Formula; Case; Method; Remark; Unrelaxed removal energy of neutral H (all atoms fixed) [eV]
Si(100)-(2×1), with one OH and one H on each dimer, and every OH on the same side of the row; recoil ejection of H from the surface, H recoil perpendicular to and away from the surface, outermost site, 1 H–O surface bond, cell area 1.18 nm², 0 K; HSE06 on r²SCAN geometries; the same calculation in r2SCAN missed its lab check on differences between elements' cohesive energies; 4.79